N$_2$ interstitial in amorphous In-Zn oxide with a cation ratio of In:Zn = 1:5, average over void-adjacent sites, E$_F$ = E$_C$, referenced to gas-phase N$_2$ by r²SCAN (remark: a learned potential made the glass; not checked against measurements; without dispersion) -> formation energy at charge 0 1.48 eV
Ti(CH3CH(CH3)O)4(NH3) adsorbed on N/Ti-terminated TiN(100) by optB88-vdW//rev-vdW-DF2 (remark: the same calculation in rev-vdW-DF2 missed its lab check) -> formation energy w.r.t. Ti(s) + CH$_4$(g) + H$_2$O(g) + NH$_3$(g) + H$_2$(g) -1.15 eV
SiH$_2$Br adsorbed on Si-terminated t-WSi$_2$(112) by r2SCAN+rVV10//rev-vdW-DF2 (remark: the same calculation in rev-vdW-DF2 missed its lab check) -> formation energy referenced to gas-phase SiH$_4$, HBr and H$_2$ -1.85 eV
cyclo[CCCHCHCHCH] adsorbed on Ir(111) by RPBE//rev-vdW-DF2 (remark: the same calculation in rev-vdW-DF2 missed its lab check) -> ΔE$_{form}$ (ref. CH$_4$(g) and H$_2$(g)) 7.60 eV
hydrogen interstitial defect in amorphous In-Ga-Zn oxide of metal composition In:Ga:Zn = 1:2:1, site-averaged, E$_F$ at the CBM, relative to ½H$_2$ by r²SCAN (remark: a learned potential made the glass; not checked against measurements) -> formation energy at charge +1 -0.67 eV, defect formation energy ΔE$_f$(q = -1) with q = -1 limited to hydride geometries 0.99 eV
OH adsorbate on Al-terminated γ-TiAl (110) by optB88-vdW//rev-vdW-DF2 (remark: the same calculation in rev-vdW-DF2 missed its lab check) -> ΔE$_{form}$ (ref. H$_2$O(g) and H$_2$(g)) -1.35 eV
CH adsorbed on O-precovered Ru(0001) with 3.9 O atoms per nm², in-plane cell area 1.02 nm² by optB88-vdW//rev-vdW-DF2 (remark: the same calculation in rev-vdW-DF2 missed its lab check on clean surfaces) -> ΔE$_{form}$ (ref. CH$_4$(g) and H$_2$(g)) 0.98 eV, shift in adsorption energy vs. the clean surface (positive if weaker) 0.50 eV
one added water molecule (whole or as two hydroxyls) in amorphous In-Ga oxide (In:Ga = 3:1), mean over sites beside voids, Fermi level at the conduction band minimum, against water vapour by DD-PBE0 (remark: a learned potential made the glass; not checked against measurements, and a related check on crystals missed; without dispersion) -> formation energy (charge 0, as two hydroxyls) -0.85 eV, formation energy (charge 0, as a whole molecule) -0.21 eV
MoCl adsorbed on C-precovered Mo(110) with 5.3 C atoms per nm², in-plane cell area 1.12 nm² by RPBE//rev-vdW-DF2 (remark: the same calculation in rev-vdW-DF2 missed its lab check on clean surfaces; the surface itself rearranges; the layer rearranges into a higher form than its reference, and a lower one may exist; the layer has a lower arrangement that the search missed) -> formation energy (reference species: Mo(s), HCl(g), H$_2$(g)) -1.77 eV, shift in adsorption energy vs. the clean surface (positive if weaker) -1.32 eV
atomic O adsorbed on Si-terminated hexagonal MoSi2(10-11) by RPBE//rev-vdW-DF2 (remark: the same calculation in rev-vdW-DF2 missed its lab check) -> ΔE$_{form}$ (ref. H$_2$O(g) and H$_2$(g)) -0.70 eV
SiHOCH(CH3)2 adsorbed on Si-terminated C54-TiSi2(111) by optB88-vdW//rev-vdW-DF2 (remark: the same calculation in rev-vdW-DF2 missed its lab check) -> ΔE$_f$ [CH$_4$(g)/H$_2$O(g)/SiH$_4$(g)/H$_2$(g) reference] 0.64 eV
Si-terminated CoSi$_2$(111) slab with adsorbed cyclo[C(CH$_2$CH$_3$)(SiI)CHCHCHCH] by RPBE//rev-vdW-DF2 (remark: the same calculation in rev-vdW-DF2 missed its lab check) -> ΔE$_f$ [CH$_4$(g)/SiH$_4$(g)/HI(g)/H$_2$(g) reference] 7.79 eV
N occupying the oxygen site in underdense a-InGaZnO$_4$ (ρ = 4.75 g cm⁻³), O site originally coordinated by two Ga (1.83, 1.85 Å) and one Zn (1.90 Å), Fermi level at the CBM, referenced to ½N$_2$ and ½O$_2$ by HSE (remark: a learned potential made the glass; not checked against measurements, and a related check on crystals missed; a single hole may be bound too weakly; one site in one model) -> formation energy at charge 0 4.71 eV
SiClOCH(CH2N(CH3)2)(CH3) adsorbed on Si-terminated NiSi2(111) by optB88-vdW//rev-vdW-DF2 (remark: the same calculation in rev-vdW-DF2 missed its lab check) -> formation energy (against CH4(g), NH3(g), H2O(g), SiH4(g), HCl(g) and H2(g)) 1.84 eV
O-site N in amorphous Ga-Zn mixed oxide ([Ga]:[Zn] = 1:5), O site originally coordinated by two Ga (1.80, 1.82 Å) and one Zn (1.96 Å), Fermi level at the CBM, referenced to ½N$_2$ and ½O$_2$ by DD-PBE0 (remark: a learned potential made the glass; not checked against measurements, and a related check on crystals missed; a single hole may be bound too weakly; one site in one model) -> formation energy at charge 0 4.63 eV
cyclo[CH(SiCl)CHCHCHCH] adsorbed on Ni-terminated δ-Ni2Si(100) (axes b < a < c) by rev-vdW-DF2 (remark: this method missed its lab check; some starts fell apart, so it may be short-lived) -> ΔE$_f$ [HCl(g)/SiH$_4$(g)/CH$_4$(g)/H$_2$(g) reference] 2.55 eV
Mo(HN(CH3)2)(N(CH3)2)2N adsorbed on Mo/N-terminated β-Mo2N(001) by rev-vdW-DF2 (remark: this method missed its lab check) -> formation energy relative to Mo(s), CH$_4$(g), NH$_3$(g) and H$_2$(g) 2.24 eV
ring-C6 adsorbed on Rh(111), ring-C6: a ring of bare carbon atoms by r2SCAN+rVV10//rev-vdW-DF2 (remark: the same calculation in rev-vdW-DF2 missed its lab check; the slab's lower magnetic state isn't used) -> ΔE$_{form}$ (ref. CH$_4$(g) and H$_2$(g)) 11.23 eV
CH$_3$CHOH adsorbate on Cu(111) by optB88-vdW//rev-vdW-DF2 (remark: the same calculation in rev-vdW-DF2 missed its lab check) -> formation energy referenced to gas-phase CH$_4$, H$_2$O and H$_2$ 2.23 eV
CH$_3$CH$_2$CH$_2$CH$_2$ adsorbate on W(110) by RPBE//rev-vdW-DF2 (remark: the same calculation in rev-vdW-DF2 missed its lab check) -> ΔE$_{form}$ (ref. CH$_4$(g) and H$_2$(g)) 2.87 eV
N$_2$_i molecule in a-In-Ga-Zn-O at an In:Ga:Zn atomic ratio of 1:3:2, site beside a cavity, molecular N$_2$ when q = 0, no metal–N bond at either end, n-type limit with E$_F$ at the CBM, vs. N$_2$ gas by DD-PBE0 (remark: a learned potential made the glass; not checked against measurements; without dispersion; one site in one model) -> formation energy at charge 0 1.17 eV
O_i in amorphous Ga$_2$O$_3$, site that forms a peroxide in charge state 0, with O–Ga bond lengths of 1.86 and 2.16 Å for one O and 1.90 and 2.16 Å for the other, E$_F$ at the CBM, referenced to ½O$_2$ by r²SCAN (remark: a learned potential made the glass; not checked against measurements, and a related check on crystals missed; a single hole may be bound too weakly; one site in one model) -> formation energy at charge -1 0.11 eV
O interstitial in an amorphous In-Ga mixed oxide (In:Ga = 1:5 by moles of metal), at a site where it rests at charge 0 as a peroxide ion, with O bonded to Ga at 1.85 Å, Ga at 2.34 Å, and O bonded to Ga at 1.96 Å, In at 2.18 Å, Fermi level at the conduction band minimum, against ½O2 by HSE06 (relaxed in HSE06) (remark: a learned potential made the glass; not checked against measurements, and a related check on crystals missed; one site in one model; includes a lasting rearrangement of the glass) -> formation energy at charge -1 -0.10 eV, formation energy at charge -2 -1.96 eV
nitrogen incorporated in place of oxygen in an amorphous oxide of In, Ga and Zn in the atomic ratio 1:1:4, originally four-coordinate O site, 1.84 Å to Ga, 1.99 Å to Zn, 2.18 Å to In, 2.25 Å to Zn, Fermi level at the bottom of the conduction band, ½N$_2$ and ½O$_2$ as references by HSE06 (relaxed in HSE06) (remark: a learned potential made the glass; not checked against measurements, and a related check on crystals missed; one site in one model) -> formation energy at charge +1 5.99 eV, formation energy at charge 0 4.70 eV, formation energy at charge -1 3.66 eV